At the transition-state theory on r2SCAN+rVV10 level, an isolated Ti adatom on Ag(110) (remark: this method missed its lab check on barriers; the adatom is metastable, as it's lower once it enters or rearranges the surface) shows a rate constant k_hop(25 °C) per path, second easiest direction of 4.7e-10 s⁻¹, a rate constant k_hop(100 °C) per path, second easiest direction of 1.2e-05 s⁻¹, a rate constant k_hop(250 °C) per path, second easiest direction of 1.4 s⁻¹ and a rate constant k_hop(400 °C) per path, second easiest direction of 850 s⁻¹. According to transition-state theory on RPBE with r2SCAN+rVV10's prefactor, an isolated Sn adatom on Mo(211) (remark: the same calculation in r2SCAN+rVV10 missed its lab check on barriers) has a rate constant k_hop(25 °C) per path, second easiest direction of 3.4e-12 s⁻¹, a rate constant k_hop(100 °C) per path, second easiest direction of 2.2e-07 s⁻¹, a rate constant k_hop(250 °C) per path, second easiest direction of 0.066 s⁻¹ and a rate constant k_hop(400 °C) per path, second easiest direction of 71 s⁻¹. At the transition-state theory on RPBE with rev-vdW-DF2's prefactor level, a lone aluminum adatom on bare cubic-phase TaN(100) with a distorted structure (remark: the same calculation in r2SCAN+rVV10 missed its lab check on barriers; a soft, vacancy-free slab, unlike the real crystal) shows a rate constant k_hop(25 °C) per path, second easiest direction of 2.1 s⁻¹, a rate constant k_hop(100 °C) per path, second easiest direction of 620 s⁻¹, a rate constant k_hop(250 °C) per path, second easiest direction of 400000 s⁻¹ and a rate constant k_hop(400 °C) per path, second easiest direction of 1.4e+07 s⁻¹. At the transition-state theory on RPBE with PBEsol's prefactor level, an isolated Au adatom on Ir(110) (remark: the same calculation in r2SCAN+rVV10 missed its lab check on barriers) shows a rate constant k_hop(25 °C) per path, second easiest direction of 38 s⁻¹, a rate constant k_hop(100 °C) per path, second easiest direction of 5600 s⁻¹, a rate constant k_hop(250 °C) per path, second easiest direction of 1.7e+06 s⁻¹ and a rate constant k_hop(400 °C) per path, second easiest direction of 3.9e+07 s⁻¹. According to transition-state theory on r2SCAN+rVV10 with rev-vdW-DF2's prefactor, a single P adatom on clean tetragonal W2N(001) (β-Mo2N structure) (remark: this method missed its lab check on barriers; a lower route may have been missed; the slab's magnetism may be an artefact; the surface is metastable, as it has a lower form) has a rate constant k_hop(25 °C) per path, second easiest direction of 5.1e-27 s⁻¹, a rate constant k_hop(100 °C) per path, second easiest direction of 3.6e-19 s⁻¹, a rate constant k_hop(250 °C) per path, second easiest direction of 3.1e-10 s⁻¹ and a rate constant k_hop(400 °C) per path, second easiest direction of 2.8e-05 s⁻¹. According to transition-state theory on r2SCAN+rVV10, a single In adatom on Ge(100)-(2×1), with one H on each dimer atom (remark: this method missed its lab check on barriers; may depend on the cell and k-mesh) has a rate constant k_hop(25 °C) per path, second easiest direction of 1.9e+06 s⁻¹, a rate constant k_hop(100 °C) per path, second easiest direction of 2.6e+07 s⁻¹, a rate constant k_hop(250 °C) per path, second easiest direction of 5e+08 s⁻¹ and a rate constant k_hop(400 °C) per path, second easiest direction of 2.6e+09 s⁻¹.